Task: estimate the SCAN result for AuO2Y in P63/mmc, hexagonal (uniaxial strain ∥ [11-20]: +3%).
Answer: electron band mass 0.40 m_e

Q: What does PBEsol give for wurtz-kesterite Ag2S4SiZn?
A: The electron band mass is 0.19 m_e.

Q: What does GLLB-SC give for Cl6SiSr in Fm-3m, cubic?
A: The electron band mass is 0.58 m_e.

Task: estimate the r2SCAN result for CdMg7S5Se3 in P3m1, trigonal.
Answer: electron band mass 0.32 m_e

Q: What does LDA give for KSbF6 in Fm-3m (+1.5% uniaxial strain along [001], other dimensions held)?
A: The electron band mass is 0.92 m_e.

Q: What does r2SCAN give for RbKSrCr2O8 in R3m (+4.5% biaxial strain in the (0001) plane, other dimensions held)?
A: The electron band mass is 3.17 m_e.

Q: What does SCC-DFTB+LJ (tight binding) give for C10H6S2 in P-1 (at 1 GPa) (remark: doubtful)?
A: The electron band mass is 5.05 m_e.

Q: What does PBEsol give for FNb2O7Sb in Cmmm, orthorhombic ((001) biaxial strain, ε = -1.5%)?
A: The electron band mass is 0.35 m_e.

Task: estimate the r2SCAN result for Al3Sc2In2N7 in I4/mmm (+1.5% biaxial strain in the (001) plane, other dimensions held).
Answer: electron band mass 0.37 m_e

Task: estimate the vdW-DF3-opt1 result for CdCN2 (cadmium cyanamide) in R-3m, rhombohedral ((0001) biaxial strain, ε = -2.4%).
Answer: electron band mass 0.71 m_e

Task: estimate the PBEsol result for AgInSe2 (silver indium selenide) in P42/m, tetragonal (uniaxial strain ∥ [100]: -0.5%).
Answer: electron band mass 0.40 m_e

Task: estimate the TASK result for Hg3MgS4 in P-43m, cubic.
Answer: electron band mass 0.18 m_e